Calculated properties

[BEEF-vdW] AuSr2 (#140), Li replacing Au, 1 in 8: DOS within ~0.4 eV of E_F = 0.816 states/eV per atom
[DFT-PBEsol] CoGaRhZn (#216), In replacing Ga, 1 in 8: DOS within ~0.4 eV of E_F = 0.635 states/eV per atom
[DFT-r2SCAN] AuMn2Zr3 (#123): DOS within ~0.4 eV of E_F = 0.697 states/eV per atom
[DFT-PBEsol] Fe5GaGe2 (I4/mmm), neutral Fe vacancy (next to 8 Fe), 32-atom cell (remark: doubtful): DOS within ~0.4 eV of E_F = 1.070 states/eV per atom, spin polarisation of the electronic states near the Fermi level = 10.09 %, total spin moment m_s of the cell = 0.886 Bohr magnetons, largest on-site spin moment = 2.338 Bohr magnetons
[DFT-r2SCAN] MnFe3Ni3 (R3m), Pt substituting for Ni (site 1 of 3), 16.7% Pt: DOS within ~0.4 eV of E_F = 0.857 states/eV per atom, spin polarisation of the electronic states near the Fermi level = -62.45 %, total spin moment m_s of the cell = 28.2 Bohr magnetons, largest on-site spin moment = 3.452 Bohr magnetons
[DFT-r2SCAN] Bi2Mg6N (#225), neutral Mg on the Bi site, 36-atom cell: DOS within ~0.4 eV of E_F = 0.176 states/eV per atom
[DFT (LDA)] Al3Co2 (#139): DOS within ~0.4 eV of E_F = 0.487 states/eV per atom, spin polarisation of the electronic states near the Fermi level = -0.87 %, largest on-site spin moment = 0.502 Bohr magnetons
[DFT-r2SCAN] MgSc2Zr (#123): DOS within ~0.4 eV of E_F = 1.008 states/eV per atom
[r2SCAN+SOC] A15 Nb3Pt (#223), Hf replacing Pt, 1 in 8: DOS within ~0.4 eV of E_F = 0.942 states/eV per atom
[r2SCAN+SOC] CuGa2Pd3 (#15): DOS within ~0.4 eV of E_F = 0.256 states/eV per atom
[DFT-PBEsol] CoLaO3 (#62), Cl replacing O (site 1 of 2), 8.33% Cl: DOS within ~0.4 eV of E_F = 0.574 states/eV per atom, spin polarisation of the electronic states near the Fermi level = -45.69 %, total spin moment m_s of the cell = 5.451 Bohr magnetons, largest on-site spin moment = 1.982 Bohr magnetons
[optPBE-vdW] BiCu3S4 (#215): DOS within ~0.4 eV of E_F = 0.677 states/eV per atom
[r2SCAN+SOC] BaInP (Pnma): DOS within ~0.4 eV of E_F = 0.166 states/eV per atom
[SOGGA] Sc3Fe2Co7 (R-3m), Os substituting for Fe, 1 in 6: DOS within ~0.4 eV of E_F = 1.249 states/eV per atom, spin polarisation of the electronic states near the Fermi level = -31.01 %, total spin moment m_s of the cell = 27.55 Bohr magnetons, largest on-site spin moment = 2.245 Bohr magnetons
[BEEF-vdW] Ga2InLa3Pt3 (#38): DOS within ~0.4 eV of E_F = 0.674 states/eV per atom
[DFT-r2SCAN] FeIr3 (#123), Be replacing Fe, 1 in 8: DOS within ~0.4 eV of E_F = 0.907 states/eV per atom, spin polarisation of the electronic states near the Fermi level = -0.29 %, total spin moment m_s of the cell = 3.811 Bohr magnetons, largest on-site spin moment = 3.232 Bohr magnetons
[MS1] TiNb14Al (P4/mmm): DOS within ~0.4 eV of E_F = 1.202 states/eV per atom
[DFT-PBEsol] Li2O3Re (#167), neutral Li on the Re site, 48-atom cell (remark: doubtful): DOS within ~0.4 eV of E_F = 0.297 states/eV per atom, spin polarisation of the electronic states near the Fermi level = 25.45 %, total spin moment m_s of the cell = 0.243 Bohr magnetons, largest on-site spin moment = 0.937 Bohr magnetons
[DFT-HSE06] CuPd12Sn3 (#123), neutral Cu on the Pd site (site 2 of 5), 32-atom cell: DOS within ~0.4 eV of E_F = 0.440 states/eV per atom
[DFT-r2SCAN] InGaNAs (Pmm2), neutral As vacancy, 32-atom cell: DOS within ~0.4 eV of E_F = 0.085 states/eV per atom
[DFT-r2SCAN] zinc blende BiGa: DOS within ~0.4 eV of E_F = 0.087 states/eV per atom
[HSE12s] GaNi2S3 (#9): DOS within ~0.4 eV of E_F = 0.256 states/eV per atom
[vdW-DF2] FeN2 (#58): DOS within ~0.4 eV of E_F = 1.091 states/eV per atom
[DFT-PBEsol] Al3MoSc2 (#166), neutral Sc monovacancy, 24-atom cell: DOS within ~0.4 eV of E_F = 0.733 states/eV per atom